DFT results

Within MS0, MgAg2SnTe4 in I-42m is found to have a computed band gap of 0.24 eV.
Within HSE06 hybrid DFT, V2H in C222 is found to have a computed band gap of 0.00 eV. Experiment gives VH0.5 (alloy) a band gap of 0 eV (a metal, no gap).
Within mBJ, Ga4AlPAs4 in R3m (-2.25% (0001) biaxial strain, out-of-plane dimension fixed) is found to have a computed band gap of 1.62 eV.
AgHg2BS4 in I-4 (in the AgHg2BSe4 lattice) was studied in r2SCAN meta-GGA, where its computed band gap equals 0.16 eV.
Within HSEsol, NaInS2 in R-3m (in the NaInSe2 lattice) is found to have a computed band gap of 2.29 eV. As measured, unstrained NaInS2 (R-3m) has a band gap of 2.3 eV.
AlB2P2As in I-4m2 (+2% biaxial strain in the (001) plane) was studied in HSE06 hybrid DFT, where its computed band gap equals 1.39 eV.
HfPtSSe3 in P3m1 was studied in HSE06+D3(BJ), where its computed band gap equals 0.38 eV.
rutile GeO2 in P4_2/mnm (-0.8% uniaxial strain parallel to [001]) was studied in GW (G0W0 from r2SCAN), where its computed band gap equals 4.32 eV. As measured, unstrained GeO2 (rutile, P42/mnm) has a band gap of 4.68 eV.
Within HSE06 hybrid DFT, Zn2GeSiP4 in I-4 is found to have a computed band gap of 1.91 eV.
RhIn in P2_13 was studied in MS-B86bl, where its computed band gap equals 0.00 eV.
ordered In0.5Ga0.5S in C2/c was studied in evGW0@PBEsol, where its computed band gap equals 1.01 eV.
Within DFT (PBEsol), In4N2PAs in R3m is found to have a computed band gap of 0.00 eV.
Within DFT (PBEsol), Li2MgCdAs2 in P-4m2 is found to have a computed band gap of 0.75 eV.
Within r2SCAN+SOC, Ag2HgSnS3Se in Cm (+2% uniaxial strain parallel to [010]) is found to have a computed band gap of 0.18 eV.
Within PBEsol+D3(BJ), GaAl2P2As in P3m1 (+2% uniaxial strain parallel to [11-20]) is found to have a computed band gap of 1.10 eV.
Within MS-PBEl, Nb4Ru3Mo2 in P-3m1 is found to have a computed band gap of 0.00 eV.